DFT results

## Ba4PI2Br3 [Cm]
r2SCAN+D3(BJ)-ATM+SOC results
remark: doubtful: it includes the strain energy of another functional's geometry
formation energy: -2.24 eV per atom

## SrPdZn [P-6m2, #187]
PET-OMat-S (machine-learned potential) results
formation energy: -0.55 eV per atom

## YIr2B2C [I4/mmm]
r2SCAN results
formation energy: -0.66 eV per atom

## HfTa₂MoO₆ [R3, #146]
PBEsol results
remark: doubtful
formation energy: -2.21 eV per atom